We ran WC on the (1 0 0) face of TaTiSi2 [#65] (8.9 Å film) and found that its theoretical band gap is 0.00 eV.

We ran optB88-vdW on a sheet of GaTe [R3m] (1 layer) and found that its electron effective mass is 0.30 mₑ.

When Sb2SeTe2 [#160] is calculated with PBE+D3(BJ), the a is 4.190 angstrom, the cell length c is 58.53 angstrom, the density is 6.469 g/cm3, the mean nearest-neighbour distance is 2.968 angstrom and the average interlayer spacing is 9.755 angstrom.

When the (1 1 0) face of Au [#229] (6.9 Å film) is calculated with DFT-PBEsol, the vacuum work function is 5.31 eV. In the lab, Au (fcc, Fm-3m) shows a work function of 5.2 eV (single crystal, (110) face).

When a neutral Sn vacancy in Ni3Sn [P63/mmc] (24-atom cell, Ni-rich) is calculated with DFT-PBE, the formation energy is 2.36 eV.

When the (11-20) face of ZrNbC2 [#166] (6.4 Å film) is calculated with DFT-PBEsol, the surface energy σ is 3.40 J m⁻².

When a sheet of GeBi2Te4 [R-3m] (2 layers) is calculated with DFT-HSE06, the theoretical band gap is 0.98 eV. As measured, bulk GeBi2Te4 (R-3m) has a band gap of 0.18 eV.

We ran DFT-PBEsol on Ba2AlTaO6 [#225] and found that its a is 7.966 angstrom, its density is 7.603 g/cm3, its mean nearest-neighbour distance is 2.146 angstrom and its mean interatomic distance between barium and its 12 nearest neighbouring atoms is 2.816 angstrom.

When the (11-20) face of MgBi2TiO6 [#148] (11.3 Å film) is calculated with DFT-PBEsol, the electron affinity is 3.76 eV.

We ran CHGNet 0.3.0 (machine-learned potential) on the (11-20) face of Pr2O2Se [#164] (3.9 Å film) and found that its surface energy σ is 0.71 J m⁻².

When WRu2IrO8 [#65] is calculated with DFT-PBEsol, the near-Fermi-level density of states (DOS, window half-width ≈ 0.4 eV) is 0.622 states/eV per atom.

We ran DFT-PBEsol on TaVC [#156] and found that its a is 2.997 angstrom, its cell length c is 4.700 angstrom, its density is 11.08 g/cm3, its mean nearest-neighbour distance is 2.079 angstrom and its shortest interatomic distance is 2.037 angstrom.

We ran PBE+D3(BJ) on a two-dimensional structure of WPI [#186] (2 layers) and found that its mean nearest-neighbour distance is 2.560 angstrom, its vertical distance between the top and bottom atoms is 9.760 angstrom and its average interlayer spacing is 6.245 angstrom.

When ordered Sn0.25Si0.75C [#215] is calculated with DFT-PBEsol, the ε_s is 11.6.

When the (1 1 0) face of GaSb (6.6 Å film) is calculated with DFT-PBEsol (remark: doubtful: it includes the strain energy of another functional's geometry), the surface energy σ is 0.60 J m⁻².

When a neutral aluminum-on-phosphorus antisite (AlP) (4-fold site) in AlB4N3P2 [#8] (30-atom cell) is calculated with DFT-PBEsol, the max. displacement of host atoms is 0.193 angstrom.

We ran DFT-PBEsol on PtCdPb [#216] and found that its elastic constant C44 is 21.14 GPa, its Poisson's ratio (Voigt–Reuss–Hill average) is 0.385, its longitudinal sound velocity v_l (polycrystalline) is 3.067 km/s, its transverse wave speed c_T in a polycrystalline solid is 1.326 km/s and its Debye temperature from elastic wave velocities is 156.9 K.

We ran optB88-vdW on ordered GeTe0.75Se0.25 [#160] and found that its Debye temperature from elastic wave velocities is 218.2 K.

When the (11-20) surface of HfZrTiN3 [P3m1] (7.8 Å film) is calculated with DFT-PBEsol, the near-Fermi-level density of states (DOS, window half-width ≈ 0.2 eV) is 0.533 states/eV per atom.

We ran rVV10 on a two-dimensional structure of SnBiSbS4 [#160] (1 layer) (remark: doubtful) and found that its ionisation energy is 6.07 eV.

We ran DFT-PBEsol on neutral copper in an interstitial position (Cu_{i}) in Ga2AlPAs2 [#156] (24-atom cell) and found that its max. displacement of host atoms is 0.044 angstrom.

When the (1 0 0) face of NiZnSn8 [#21] (6.5 Å film) is calculated with DFT-PBEsol, the near-Fermi-level density of states (DOS, window half-width ≈ 0.2 eV) is 0.344 states/eV per atom.

When Al substituting for Si in GeSiO4 [I-4] (under +2.25% of biaxial strain in the (001) plane, 1 in 4) is calculated with DFT (LDA), the theoretical max. energy gap near E_F is 4.921 eV and the theoretical highest occupied to lowest unoccupied eigenvalue gap is 0.000 eV.

We ran DFT-PBEsol on a neutral titanium-on-platinum antisite (TiPt) in half-Heusler TiPtGe (48-atom cell) and found that its net μ_spin per cell is 4 Bohr magnetons and its largest atomic spin magnetic moment is 1.012 Bohr magnetons.

We ran DFT-PBEsol on W2Mo [#69] and found that its a is 3.143 angstrom, its lattice parameter b is 4.449 angstrom, its cell length c is 13.35 angstrom, its density is 16.50 g/cm3, its mean nearest-neighbour distance is 2.719 angstrom and its shortest interatomic distance is 2.719 angstrom.

We ran DFT-PBE on the (010) surface of Sc2Se3 [Pnma] (3.8 Å film) and found that its mean nearest-neighbour distance is 2.593 angstrom, its height difference between the highest and lowest nuclei in the film is 3.056 angstrom and its shortest interatomic distance is 2.568 angstrom.

We ran DFT-PBE on the (10-10) face of ordered Sn0.5Ge0.5 [#186] (7.4 Å film, hydrogen-capped) and found that its electron affinity is 3.67 eV.

When the (1 1 0) face of carobbiite (KF) (9.4 Å film) is calculated with DFT-PBEsol, the electron affinity is 0.87 eV.

We ran DFT-r2SCAN on a neutral zinc interstitial (Zn_{i}) in ordered Mg0.5Zn0.5O [#8] (36-atom cell) and found that its max. displacement of host atoms is 0.919 angstrom.

We ran DFT (LDA) on SnSiGe2 [R3m] and found that its near-Fermi-level density of states (DOS, window half-width ≈ 0.4 eV) is 0.069 states/eV per atom.

When Al substituting for Si (site 6 of 7) in W3MoGeSi7 [Pm] (14.3% Al) is calculated with WC, the near-Fermi-level density of states (DOS, window half-width ≈ 0.4 eV) is 0.250 states/eV per atom.

When selenium-site arsenic (AsSe) in a sheet of ordered InSe0.5S0.5 (1 in 8) is calculated with DFT-r2SCAN (remark: doubtful: it includes the strain energy of another functional's geometry), the substitutional energy is 1.89 eV.